{"compound": "diamond-cubic Ge", "space_group": "Fd-3m", "system": "vanadium (V, which isn't a vacancy) on Ge's site, at the measured lattice, charge -1, spin 1, about Td symmetry, nucleus: Ge with 4 Ge at 2.44 to 2.45 Å, 4.02 Å from the atom with the most spin, mean of 12 alike", "method": "r2SCAN on HSE06 geometries", "remark": "the isotropic part lacks core polarization", "isotropic ⁷³Ge hyperfine coupling a [MHz]": -4.31, "axial ⁷³Ge hyperfine coupling b (A∥ = a + 2b) [MHz]": -0.07}
{"compound": "amorphous In-Ga-Zn oxide (In:Ga:Zn = 5:1:6)", "system": "Zn atom (bonded to 5 O; 3.95 Å from the defect) at interstitial H (charge -1; as H on metal; nearest metals In at 1.9 Å, In at 2.1 Å, Zn at 2.7 Å, Zn at 2.9 Å and In at 3.1 Å)", "method": "r²SCAN", "remark": "not checked against measurements; a learned potential made the glass; usually not the lowest form at this charge; without the cell's charged background, about 0.2 eV higher per unit of positive charge; with the core hole its sign may differ", "initial-state Zn 1s binding-energy shift (relative to its element's mean in the defect-free film) [eV]": -0.19, "initial-state Zn 1s binding-energy shift (relative to the same atom without the defect) [eV]": 0.02}